Computed values

Mg2Ge2O4(O2) in C2 by r²SCAN → calculated density 3.67 g/cm3, decomposition energy ΔE_d (compound minus competing phases) 579 meV per atom, cohesion energy 4.59 eV atom⁻¹ [lab value: Mg2Ge2O4(O2) (ilmenite, R-3): density 4.97 g/cm³]
Cu5Sn2Ta2Te10 in P-4 by r2SCAN+rVV10 → calculated density 6.80 g/cm3, cohesion energy 3.90 eV atom⁻¹, electronic DOS g(E_F) 0.082 per eV per atom
Mn3AlB in P63/mmc by r²SCAN → calculated density 5.43 g/cm3, decomposition energy ΔE_d (compound minus competing phases) 149 meV per atom, cohesion energy 4.07 eV atom⁻¹, electronic DOS g(E_F) 0.50 per eV per atom
Pb2F3 in P21/m by r2SCAN+rVV10 → calculated density 9.03 g/cm3, decomposition energy ΔE_d (compound minus competing phases) 33 meV per atom, cohesion energy 4.07 eV atom⁻¹, electronic DOS g(E_F) 0.04 per eV per atom
CoScZrO5 in P-1 by r2SCAN+U → calculated density 5.29 g/cm3, decomposition energy ΔE_d (compound minus competing phases) 67 meV per atom
Zn2Nb2Te5 in P-3m1 by r2SCAN+rVV10 → calculated density 7.31 g/cm3, decomposition energy ΔE_d (compound minus competing phases) 198 meV per atom, cohesion energy 3.62 eV atom⁻¹, electronic DOS g(E_F) 0.16 per eV per atom
Sc2Ag3Sb3 in Cmcm by r2SCAN+rVV10 → calculated density 7.12 g/cm3, decomposition energy ΔE_d (compound minus competing phases) 25 meV per atom, cohesion energy 3.83 eV atom⁻¹, electronic DOS g(E_F) 0.23 per eV per atom
Mn2IrPd in I4/mmm by r²SCAN → calculated density 11.96 g/cm3, decomposition energy ΔE_d (compound minus competing phases) 177 meV per atom, cohesion energy 4.75 eV atom⁻¹, electronic DOS g(E_F) 0.51 per eV per atom
Zr2TiN4 in P21/m by r²SCAN → calculated density 6.14 g/cm3, decomposition energy ΔE_d (compound minus competing phases) 46 meV per atom, cohesion energy 6.76 eV atom⁻¹
Sr3LaZrNb3O12 in C2/c by r²SCAN → calculated density 5.98 g/cm3, decomposition energy ΔE_d (compound minus competing phases) 75 meV per atom, cohesion energy 6.60 eV atom⁻¹, electronic DOS g(E_F) 0.22 per eV per atom
MgAl2O4 (magnesium aluminum oxide) in C2221 by r²SCAN → calculated density 2.74 g/cm3, cohesion energy 6.02 eV atom⁻¹ [lab value: MgAl2O4 (Fd-3m): cohesive energy 6.101 eV per atom; MgAl2O4 (spinel, Fd-3m): density 3.55 g/cm³ (given as specific gravity)]
MnMoN in Pmn21 by r²SCAN → calculated density 7.93 g/cm3, decomposition energy ΔE_d (compound minus competing phases) 61 meV per atom, cohesion energy 4.95 eV atom⁻¹, electronic DOS g(E_F) 0.21 per eV per atom
Cr8Ru16CuAl7 in Fm-3m by r²SCAN → calculated density 9.09 g/cm3, decomposition energy ΔE_d (compound minus competing phases) 50 meV per atom, cohesion energy 5.20 eV atom⁻¹, electronic DOS g(E_F) 0.96 per eV per atom
Sn2P2S6 in Pc by r²SCAN → calculated density 3.31 g/cm3, decomposition energy ΔE_d (compound minus competing phases) -31 meV per atom, cohesion energy 3.52 eV atom⁻¹ [lab value: density 3.574 g/cm³ (monoclinic, single crystal, calculated from X-ray cell)]
SrMn2PtTe6 in C2/m by r²SCAN → calculated density 6.38 g/cm3, decomposition energy ΔE_d (compound minus competing phases) 211 meV per atom, cohesion energy 3.32 eV atom⁻¹, electronic DOS g(E_F) 0.38 per eV per atom
Mo4Si in I4/mmm by r²SCAN → calculated density 8.89 g/cm3, decomposition energy ΔE_d (compound minus competing phases) 326 meV per atom, cohesion energy 5.38 eV atom⁻¹, electronic DOS g(E_F) 0.76 per eV per atom